Simulation summary

- SrGe₃S₄ (space group Pm, #6), p-type transport: HSE06 + SOC Seebeck coefficient (1e+18 cm⁻³ doping, 600 K) 608 μV K⁻¹, Seebeck coefficient (1e+19 cm⁻³ doping, 600 K) 410 μV K⁻¹, Seebeck coefficient (1e+20 cm⁻³ doping, 600 K) 216 μV K⁻¹, Seebeck coefficient (1e+21 cm⁻³ doping, 600 K) 60 μV K⁻¹
- LuYO₃ (space group C2, #5): DFT-r2SCAN (remark: without LO-TO splitting) highest optical phonon frequency at Γ 604 cm-1
- CaB₂C₆ (space group Fmm2, #42): DFT-r2SCAN largest component of the Pockels tensor 13.9 pm/V, largest EO figure of merit n³r 661 pm/V, max. EO figure of merit n³r/εr (εr parallel to the field) 41.1 pm/V
- Ag₂CuPS₄ (space group I4̄, #82): DFT-r2SCAN (remark: signs depend on the cell's orientation) EO coefficient r63 -2.15 pm/V, EO coefficient r13 -1.79 pm/V, EO coefficient r41 -1.42 pm/V, EO coefficient r51 -1.19 pm/V
- Cu2CrS4 (space group I-42m): HSE06 + SOC σaa/τ at zero doping and T = 600 K 0.00023 ×10¹⁸ per Ω m s, σaa/τ at zero doping and T = 900 K 0.018 ×10¹⁸ per Ω m s, c-axis electrical conductivity per relaxation time σ/τ of the undoped material at 600 K 4.9e-05 ×10¹⁸ per Ω m s, c-axis electrical conductivity per relaxation time σ/τ of the undoped material at 900 K 0.0040 ×10¹⁸ per Ω m s
- SrFeTeO₆ (space group C2, #5), T = 600 K: r²SCAN+U κph ∥ a 3.8 W/(m K), lattice thermal conductivity κl in the b direction 3.7 W/(m K), κL along c 2.1 W/(m K)
- SrYAuTe₃ (space group P2₁/m, #11): HSE06 + SOC intrinsic σ/τ at 600 K 0.0015 ×10¹⁸ per Ω m s, intrinsic σ/τ at 900 K 0.036 ×10¹⁸ per Ω m s
- BeSiP2 (space group I-42d): DFT-r2SCAN largest component of the Pockels tensor 0.93 pm/V, largest EO figure of merit n³r 23.7 pm/V, max. EO figure of merit n³r/εr (εr parallel to the field) 2.41 pm/V